Simulation summary

Formula & Case & Functional & Remark & C_Q (e²qQ/h) of ⁷¹Ga [MHz] \\
\hline
amorphous InGaZnO$_4$ & Ga atom (bonded to 4 O; 2.54 Å from the defect) at an O vacancy holding two H (charge +2; as one H on metal and a hydroxyl; the missing O was bonded to 3 In and 1 Ga; nearest metals In at 2.1 Å, In at 2.2 Å, Ga at 2.3 Å, In at 2.4 Å and Ga at 3.4 Å) & HSE06 on r2SCAN geometries & such values missed their lab check; a learned potential made the glass; the sign means little, as η is near 1 & 21.8 \\